mBJ run on sodium hydroxide (NaOH) in #57 (remark: doubtful) finished: hole mass (harmonic mean over directions) = 2.442 m_e
DFT-LDA run on Cd3MnTe4 in #25 finished: hole mass (harmonic mean over directions) = 0.219 m_e, largest spin moment on one atom = 4.331 μB
GGA-PBEsol run on scheelite strontium tungstate in #88, under 5 GPa pressure (remark: doubtful) finished: hole mass (harmonic mean over directions) = 2.278 m_e
DFT-LDA run on Hf3O8Zr in #115, ε_biax = +1.2% in the (001) plane (remark: doubtful) finished: hole mass (harmonic mean over directions) = 1.610 m_e
GGA-PBE run on Be3HgS4 in #6, under 4.5 GPa pressure finished: hole mass (harmonic mean over directions) = 0.601 m_e
vdW-DF-C09 run on GeO6Si2 in #5, ε_biax = +1.6% in the (001) plane finished: hole mass (harmonic mean over directions) = 3.131 m_e
r²SCAN run on PZT 50/50 (Pb2ZrTiO6) in #25 (remark: doubtful) finished: hole mass (harmonic mean over directions) = 0.558 m_e
r2SCAN+rVV10 run on O2PbSn in #36 finished: hole mass (harmonic mean over directions) = 1.035 m_e